Computed values

Crystal & Space group & observed & Method & Result \\
\hline
Cu$_{2}$BiO$_{3}$ & I4/mmm & - & r2SCAN+rVV10 & density 8.44 g/cc; cohesive energy of the solid 4.10 eV/atom; Fermi-level density of states 0.201 per eV per atom \\
Ge$_{2}$WSe$_{7}$ & C2 & - & r2SCAN+rVV10 & density 5.33 g/cc; formation energy ΔE$_{cp}$ relative to the most competing phases 53 meV per atom; cohesive energy of the solid 3.85 eV/atom \\
SnCaO$_{3}$ & R3c & SnCaO3 (perovskite type, Pnma): density = 5.572 g/cm³ (X-ray cell volume) & r2SCAN & density 5.43 g/cc; cohesive energy of the solid 5.25 eV/atom \\
SiF$_{4}$ & Pbcn & SiF4 (cubic, I-43m): density = 2.12 g/cm³ & r2SCAN & density 2.43 g/cc; formation energy ΔE$_{cp}$ relative to the most competing phases -3338 meV per atom; cohesive energy of the solid 5.01 eV/atom \\
SnHfCo$_{2}$O$_{6}$ & P$\bar{3}$m1 & - & r2SCAN+U+rVV10 & density 7.25 g/cc; formation energy ΔE$_{cp}$ relative to the most competing phases 220 meV per atom; Fermi-level density of states 0.25 per eV per atom \\
MnRhBe2 & Fm-3m & - & r2SCAN & density 6.92 g/cc; formation energy ΔE$_{cp}$ relative to the most competing phases 4 meV per atom; cohesive energy of the solid 4.56 eV/atom; Fermi-level density of states 0.25 per eV per atom \\
MnReGe$_{2}$ & P6$_{3}$/mmc & - & r2SCAN & density 10.75 g/cc; formation energy ΔE$_{cp}$ relative to the most competing phases 151 meV per atom; cohesive energy of the solid 4.56 eV/atom; Fermi-level density of states 0.42 per eV per atom \\
Mg3Co2H12 & P-4m2 & - & r2SCAN & density 2.66 g/cc; formation energy ΔE$_{cp}$ relative to the most competing phases -45 meV per atom; cohesive energy of the solid 2.76 eV/atom \\